compound & symmetry & case & method & remark & result \\
\hline
LaCo4B4 & P42/n & - & hybrid DFT (HSE06) & doubtful: it includes the strain energy of another functional's geometry & formation enthalpy -0.2 eV per atom \\
tetragonal AlMo$_4$S$_8$ & I$\bar{4}$m2 & (001) surface, t$_{film}$ = 14.5 Å & r²SCAN+D3(BJ) & - & net magnetic moment μ 0.1 μB/atom \\
Ag$_2$Sr$_2$Ge & - & film with its surfaces parallel to the (010) planes, film thickness ~12 Å, plane indexed on the ordered lattice, Cd replacing the outermost Ag atoms & DFT-PBEsol & - & density of electronic states g(E) within roughly 0.2 eV on either side of the Fermi level 0.433 states/eV per atom \\
orthorhombic GaTi$_2$Si$_3$ & Amm2 & (010) surface, t$_{film}$ = 7.1 Å & rMS-RPBEl & - & density of electronic states g(E) within roughly 0.2 eV on either side of the Fermi level 0.489 states/eV per atom \\
monoclinic Cu$_4$Tl$_3$NaTe$_2$O$_{12}$ & C2/m & - & DFT (r2SCAN) & not the ground state & largest local spin magnetic moment μ$_{spin}$ 0.659 μB \\
rhombohedral Co$_8$ZrSc$_3$ & R3m & neutral Sc vacancy defect (next to 12 Co, 3 Sc and 1 Zr), 36-site supercell & DFT-PBEsol & - & spin polarisation near the Fermi level -16.76 %; net μ$_{spin}$ per cell 6.44 μB; largest local spin magnetic moment μ$_{spin}$ 0.754 μB \\
tetragonal FeNb$_2$ & I4/mmm & (100) surface, t$_{film}$ = 6.2 Å & r²SCAN+rVV10 & doubtful: it includes the strain energy of another functional's geometry & surface energy σ 2.8 J/m² \\
orthorhombic CuAgLa$_2$ & Pmn2$_1$ & (010) surface, t$_{film}$ = 7.5 Å & DFT (r2SCAN) & - & average nearest-neighbor distance 2.975 angstrom; slab thickness d between the centres of the outermost atoms 6.253 angstrom; minimum nearest-neighbour distance 2.907 angstrom \\